Calculated properties

PdTe2 (P-3m1), neutral Pd vacancy, 27-atom cell, Te-rich; MACE-MPA-0 (machine-learned potential); formation energy: 0.24 eV